Calculated properties

Q: What does B3LYP-D4/C-PCM give for the first transition state in the aqueous cleavage of the Si-C bond of Si(NH2)3-CH2SiH3 (a cluster model of SiCN) by acid hydrolysis with H3O⁺ (3 further explicit waters, etchant at 1 mol/L, associative path; at this point: Si-O forms and 2 H transfers)?
A: The distance between the central Si and the leaving C is 1.872 Å, the imaginary frequency (absolute value) is 1184 cm^-1, the bond-forming Si–O distance is 1.947 Å and the angle between the forming bond and the leaving-group bond is 91 degrees.

Task: estimate the B3LYP-D4/C-PCM result for the second transition state in the aqueous cleavage of the Si-C bond of Si(OH)3-CH2SiH3 (a cluster model of SiC or SiCO) by water (helped by ethylenediamine) (3 further explicit waters, etchant at 1 mol/L, associative path; at this point: Si-C breaks and H transfer).
Answer: distance between the central Si and the leaving C 2.826 Å and imaginary frequency (absolute value) 185 cm^-1

Q: What does B3LYP-D4/C-PCM give for the second transition state in the aqueous oxidation of the Si-C bond of Si(OH)3-CH2SiH3 (a cluster model of SiC or SiCO) by H2O2 (3 further explicit waters, etchant at 1 mol/L, multistep oxidation; at this point: C-O forms, Si-C breaks, O-O breaks and H transfer)?
A: The distance between the central Si and the leaving C is 2.034 Å and the imaginary frequency (absolute value) is 504 cm^-1.

Q: What does ωB97X-D3(BJ) give for gaseous Si(tBu)Cl2⁻ (singlet, anion of: (tert-butyl)dichlorosilicon)?
A: The central atom–ligand distance d(Si–C) is 1.963 Å, the central atom–ligand distance d(Si–Cl) is 2.214 Å, the ∠C–Si–Cl is 97 degrees and the θ(Cl–Si–Cl) is 98 degrees.

Q: What does B3LYP-D4/C-PCM give for the intermediate in the aqueous cleavage of the Si-C bond of Si(CH2SiH3)F2-CH2SiH3 (a cluster model of SiC or SiCO) by OH⁻ (3 further explicit waters, etchant at 1 mol/L, associative path; at this point: adduct)?
A: The distance between the central Si and the leaving C is 1.883 Å, the silicon–oxygen distance in the new bond is 1.709 Å and the angle between the newly formed bond and the leaving-group bond is 119 degrees.

Q: What does B3LYP-D4/C-PCM give for the intermediate in the aqueous cleavage of the Si-C bond of Si(OSiH3)2(OH)-CH3 (a cluster model of a low-k organosilicate) by HF (3 further explicit waters, etchant at 1 mol/L, associative path; at this point: adduct)?
A: The distance between the central Si and the leaving C is 1.870 Å, the silicon–fluorine distance in the new bond is 1.764 Å and the angle between the newly formed bond and the leaving-group bond is 94 degrees.

Task: estimate the ωB97X-D3(BJ) result for gaseous SiMe(SH)⁺ (doublet, cation of: methyl(sulfanyl)silicon).
Answer: Si-C internuclear distance 1.843 Å, Si-S internuclear distance 2.041 Å and ∠C–Si–S 118 degrees

Q: What does ωB97X-D3(BJ) give for the transition structure for formation of GaH(CH$_{3}$)$_{2}$ and CH$_{3}$SiH$_{2}$SiH$_{3}$ via gas-phase ligand exchange of Ga(CH$_{3}$)$_{3}$ with Si$_{2}$H$_{6}$ (S = 0 pathway)?
A: The r(Si–C) for the bond being formed is 2.26 Å and the BO_Mayer(Si–C) of the forming bond is 0.57.

Task: estimate the ωB97X-D3(BJ) result for gaseous SiMe(OMe)3⁺ (doublet, cation of: trimethoxy(methyl)silane).
Answer: central atom–ligand distance d(Si–C) 1.817 Å, minimum Si–O distance between central atom and ligand 1.595 Å, center-to-ligand d$_{max}$(Si–O) 1.685 Å, smallest C–Si–O bond angle 112 degrees, widest C–Si–O angle 121 degrees and smallest O–Si–O bond angle 88 degrees

Task: estimate the ωB97X-D3(BJ) result for gaseous SiEtCl3 (name: trichloro(ethyl)silane).
Answer: central atom–ligand distance d(Si–C) 1.846 Å, central atom–ligand distance d(Si–Cl) 2.037 Å, ∠C–Si–Cl 111 degrees and θ(Cl–Si–Cl) 108 degrees

Q: What does B3LYP-D4/C-PCM give for the second intermediate in the aqueous cleavage of the Si-C bond of Si(OH)3-C≡CH (a cluster model of a low-k film, as made or after a plasma) by F⁻ (3 further explicit waters, etchant at 1 mol/L, associative path; at this point: with the bond broken and a new group on the center)?
A: The distance between the central Si and the leaving C is 3.715 Å, the silicon–fluorine distance in the new bond is 1.619 Å and the angle between the newly formed bond and the leaving-group bond is 146 degrees.

Q: What does B3LYP-D4/C-PCM give for the first transition state in the aqueous cleavage of the Si-C bond of Si(OH)3-CH2SiH3 (a cluster model of SiC or SiCO) by HF2⁻ (3 further explicit waters, etchant at 1 mol/L, associative path; at this point: Si-F forms)?
A: The distance between the central Si and the leaving C is 1.858 Å, the imaginary frequency (absolute value) is 143 cm^-1, the bond-forming Si–F distance is 2.232 Å and the angle between the forming bond and the leaving-group bond is 83 degrees.